Computed values

At the harmonic transition-state theory on rev-vdW-DF2 level, the reaction Mo(PhEt)2* → Mo(PhEt)* + PhEt* on Mo(321) precovered with 0.6 PhEt per nm² (1.67 nm² cell, PhEt: ethylbenzene) (remark: this method missed its lab check on clean surfaces' barriers; any barrier to entering the layer is left out; may be too fast, as any rise to the separated fragments isn't counted) shows a log10(reaction probability per collision from the gas) at 300 °C, site blocking by the layer ignored of 0.0.

According to HSE06 ΔSCF on r²SCAN geometries, a Ga atom (neighbours O at 1.83, 1.85 and 1.88 Å; H at 1.63 Å; nearest metal Zn at 2.96 Å; 1.63 Å from the defect) at an O vacancy holding two H (charge +2; as one H on metal and a hydroxyl; the missing O was bonded to 1 In, 1 Ga and 2 Zn; nearest metals Ga at 1.9 Å, Zn at 2.0 Å, In at 2.6 Å, Ga at 3.3 Å and Zn at 3.5 Å) in amorphous indium gallium zinc oxide with an atomic ratio of In:Ga:Zn = 1:1:4 (remark: not checked against measurements; a learned potential made the glass; the structure isn't a minimum in HSE06; without the cell's charged background, about 0.2 eV higher per unit of positive charge) has a Ga 2p XPS binding energy shift vs. the mean over Ga atoms in the defect-free film of 0.45 eV.

At the r²SCAN+rVV10 level, trimethylsilyl chloride adsorbed on the bare (100) surface of ZrN (coverage 0.73 per nm², intact) (remark: this method missed its lab check; the program warned about an electronic state; at best metastable, as a reacted form is lower in r2SCAN+rVV10) shows an adsorption energy (negative if bound) of -0.84 eV.

At the rev-vdW-DF2 level, the reaction Hf(NH2)Cp2* + H* → Hf(NH2)(Cp)* + CpH* on Hf/N-terminated HfN(100) (remark: this method missed its lab check; the saddle is only one stage's, and another may be higher; a lower path, on which other bonds change too, may exist; the barrier may be far too high, as the path may not begin at the reactant's lowest pose; DFT didn't follow the whole path) shows an activation barrier with respect to the separately adsorbed reactants of 2.04 eV.

According to transition-state theory on HSE06//r²SCAN+rVV10 with r²SCAN+rVV10's prefactor, a single Zn adatom on Ge(100)-(2×1), with one H on each dimer atom (remark: the same calculation in r2SCAN+rVV10 missed its lab check on barriers; only a scale, as the barrier is under 3 kT) has a hop frequency per pathway in the second easiest direction at 25 °C of 6e+11 s⁻¹, a hop frequency per pathway in the second easiest direction at 100 °C of 9e+11 s⁻¹, a hop frequency per pathway in the second easiest direction at 250 °C of 1.4e+12 s⁻¹ and a hop frequency per pathway in the second easiest direction at 400 °C of 1.9e+12 s⁻¹.

According to ωB97M-V/SMD//B3LYP-D4, hydrolytic cleavage of the yttrium–oxygen bond of the Y₂O₃ model compound Y(OH)₂(H₂O)-OY(OH)₂(H₂O) by H2O in an aqueous medium (3 further explicit waters, in pure water, hydrolysis) (remark: this method missed its lab check; the metal has fewer neighbors than in many solids, so may react far more easily than its film; the metal may hold too few waters; ωB97M-V's barriers on metals are below measured ones; forms with a further bridge, which can be much lower, were left out) has a gas-phase electronic energy component of the Gibbs free energy of activation at 25 °C of 44.9 kJ/mol, a solvation part of ΔG_act (continuum model, T = 25 °C) of -18.1 kJ/mol, a thermal enthalpy contribution to the Gibbs free energy of activation at 25 °C of -6.0 kJ/mol and an entropic barrier −TΔS‡ at 25 °C of 13.7 kJ/mol.

According to optB88-vdW//rev-vdW-DF2, SiF2N(CH3)2 adsorbed on Si/Ti-terminated Ti5Si3(0001) (remark: the same calculation in rev-vdW-DF2 missed its lab check; the program warned about an electronic state) has an E_f vs. CH₄(g), NH₃(g), SiH₄(g), HF(g) and H₂(g) of -3.68 eV.

At the DFT-HSE06 level, an As vacancy near the pseudomorphic In₀.₅Ga₀.₅P/GaAs(001) interface (2.1 Å into the GaAs from interface 1, at a site bonded to 4 Ga) (remark: one site in one model; a metastable level; this method missed its lab check) shows a defect transition level above the valence band of GaAs for charge +3 → +2, without lattice relaxation after the transition of 0.39 eV, an E_relax after vertical transition (+3 → +2) of 0.32 eV, a defect transition level above the valence band of GaAs for charge +2 → +3, without lattice relaxation after the transition of -0.34 eV, an E_relax after vertical transition (+2 → +3) of 0.41 eV and a mass-weighted displacement ΔQ between charge states +3 and +2 of 4.8 amu^½ Å.

According to r²SCAN on r²SCAN+rVV10 geometries, the reaction Sn-O + H2O → Sn-OH + H-O of one molecule with one Sn-O bond in amorphous SnO2 (at one 1.93 Å bond picked for a low transition state, with the attacked Sn bonded to 5 O, and the leaving O to 2 Sn at an angle of 128° to the bond) (remark: barely checked against measurements; a learned potential made the glass; probably about 0.2 eV too low, to judge by coupled cluster on molecules; the search is unsure in glasses with a metal; next to no barrier is left with zero-point energy; the attacked bond doesn't fully break) has an energy barrier relative to the most stable pre-reaction complex at the bond of 0.01 eV.

According to r²SCAN ΔSCF on r²SCAN+rVV10 geometries, a surface Ga atom (bonded to 5 O, and to O of the adsorbate; 1.6 Å below the adsorbate-free surface's top heavy atom) beside intact adsorbed HCOOH on bare β-Ga₂O₃ (010) surface (coverage 0.73 per nm²) (remark: its lab check passed, but had no case like this; the surface is metastable, as it has a lower form; its calibration, in a metal, may not carry over; at best metastable, as a reacted form is lower; a bond of the surface opens) has a Ga 2p3/2 binding energy (referenced to the vacuum level of the adsorbate-free surface, calibrated to one measured line) of 1123.17 eV.

At the r²SCAN ΔSCF on r²SCAN+rVV10 geometries level, an N atom (bonded to 2 H and N, and to Si of the surface) of intact adsorbed N2H4 on pristine Si₀.₅Ge₀.₅(100) with buckled dimers in a p(2×2) arrangement (coverage 0.82 per nm²) (remark: one random arrangement of the alloy) shows a N 1s binding energy (referenced to the vacuum level of the adsorbate-free surface, calibrated to one measured line) of 406.99 eV.

At the r²SCAN with semicore states level, an O atom (bonded to 4 In at 2.10 to 2.29 Å) in amorphous indium gallium zinc oxide with an atomic ratio of In:Ga:Zn = 10:1:1 (defect-free, quenched sample 7) (remark: such values missed their lab check; a learned potential made the glass) shows a ¹⁷O NMR quadrupolar coupling parameter C_Q of 1.61 MHz.

According to DFT-PBEsol, the band of the bend of GeH bonded to B, Ge and two Si (mixed with the Ge-B stretch of BH2 bonded to two Ge; 2 modes per cell) at the reacting site after the step BH3(g) + H* → BH2* + H2(g) (at a surface Ge atom next to Ge) on H:Si(001)-2×1 (2.4 nm² cell) (remark: the product may have lower forms) has an intensity-weighted mean harmonic frequency of 521 cm⁻¹.

According to r²SCAN+rVV10//rev-vdW-DF2, SiH₃CH₃* → SiH₂CH₃* + H* on the Si-terminated TaSi₂(10-12) surface with 3.9 N(CH₃)₂/nm² preadsorbed (1.53 nm² cell) (remark: the same calculation in rev-vdW-DF2 missed its lab check on clean surfaces' barriers; the surface itself rearranges; the layer rearranges into a higher form than its reference, and a lower one may exist; getting through the layer probably has a higher barrier; the top lies below the separated reactants or products) has an E_TS − E(separately adsorbed products) of 1.01 eV, a transition-state energy referenced to the vapour-phase reactant of -0.34 eV and a transition-state destabilization relative to the clean surface, both energies referenced to the gas (positive = less stable) of 0.50 eV.

According to DFT-r2SCAN, an O atom (neighbours Ga at 1.89 Å (which has 4 O), Ga at 1.97 Å (4 O), In at 2.20 Å (5 O); 1.97 Å from the defect) at an O vacancy (charge +2; the missing O was bonded to 1 In and 2 Ga; nearest metals Ga at 2.0 Å, In at 2.0 Å, Ga at 3.0 Å, Ga at 3.1 Å and Ga at 3.5 Å) in amorphous indium gallium zinc oxide with an atomic ratio of In:Ga:Zn = 2:3:1 (remark: not checked against measurements; a learned potential made the glass; without the cell's charged background, about 0.2 eV higher per unit of positive charge; with the core hole its sign may differ) has an initial-state chemical shift of the O 1s binding energy from its mean in the defect-free film of 0.77 eV and an O 1s binding energy shift in the initial-state approximation, relative to the same atom without the defect of 0.94 eV.

At the DFT-r2SCAN level, an O atom (bonded to 3 In and 1 Ga; 3.99 Å from the defect) at an O vacancy (charge +2; the missing O was bonded to 3 In and 1 Ga; nearest metals In at 2.0 Å, In at 2.0 Å, Ga at 2.2 Å, In at 2.6 Å and Ga at 3.7 Å) in amorphous In-Ga oxide (In:Ga = 3:1) (remark: such values missed their lab check; a learned potential made the glass) shows a ¹⁷O NMR quadrupolar coupling parameter C_Q of -2.46 MHz and an asymmetry parameter η of the electric field gradient tensor of 0.44.